r²SCAN+rVV10 predicts that a surface Zr atom (bonded to 6 O, and to O of the adsorbate; 1.3 Å below the adsorbate-free surface's top heavy atom) beside intact adsorbed H2O on bare, unpassivated (-111) surface of the monoclinic polymorph of ZrO2 (surface coverage 0.75 nm⁻²) (remark: at best metastable, as a reacted form is lower) has a shortest Zr–O bond of 2.10 angstrom, a distance from Zr to its farthest bonded O neighbor of 2.21 angstrom and a distance from surface Zr to the bonded O atom of the adsorbate of 2.26 angstrom.